Simulation summary

crystal & space group & theory & result \\
\hline
V$_{2}$TiO$_{6}$ & No. 12 & r2SCAN+U & electron mass parallel to the a-axis 2.8 m_0; effective electron mass in the b direction 3.9 m_0; effective electron mass along c* 25 m_0 \\
wurtzite cobalt monoxide & - & r2SCAN+U & effective mass of electrons in the (001) plane 0.39 m_0; electron effective mass m$_{e}$* along the c direction 0.38 m_0 \\
LaSrSe$_{2}$F & No. 129 & r2SCAN+rVV10 & effective mass of electrons in the (001) plane 0.30 m_0 \\
NaPr$_{2}$S$_{2}$O$_{8}$F$_{3}$ & No. 15 & DFT (r2SCAN) & effective electron mass at 10° to the [10−1] direction 3.4 m_0; effective electron mass in the b direction 5.7 m_0; effective electron mass at 27° to the [101] direction 5.9 m_0 \\
potassium magnesium phosphate (KMgPO$_{4}$) & No. 14 & DFT (r2SCAN) & effective mass of electrons at an angle of 19° to the normal of the ab plane 0.51 m_0; conduction-band effective mass normal to that direction 0.54 m_0 \\
K3LiMg2Cl8 & P-3m1 & r2SCAN+rVV10 & effective mass of electrons in the (001) plane 0.47 m_0; electron effective mass m$_{e}$* along the c direction 0.45 m_0 \\
Rb2MoF6 & P-3m1, no. 164 & r2SCAN+U & effective mass of electrons in the (001) plane 24 m_0; electron effective mass m$_{e}$* along the c direction 8.0 m_0 \\
ThPb$_{2}$Ba$_{3}$O$_{9}$ & No. 164 & DFT (r2SCAN) & effective mass of electrons in the (001) plane 0.26 m_0; electron effective mass m$_{e}$* along the c direction 0.43 m_0 \\
MgSe$_{2}$ & No. 58 & DFT (r2SCAN) & electron mass parallel to the a-axis 0.31 m_0; electron effective mass m$_{e}$* along the c direction 0.48 m_0; effective electron mass in the b direction 0.85 m_0 \\
InAlS3 & Cmc21 & r2SCAN+rVV10 & electron mass parallel to the a-axis 0.48 m_0; electron effective mass m$_{e}$* along the c direction 0.58 m_0; effective electron mass in the b direction 0.93 m_0 \\
MnTlK$_{2}$Br$_{6}$ & No. 2 & r2SCAN+U+rVV10 & effective electron mass in the b direction 0.95 m_0; electron mass parallel to the a-axis 1.4 m_0 \\
PuRbO$_{3}$Cl & No. 11 & DFT (r2SCAN) & effective electron mass in the b direction 4.2 m_0 \\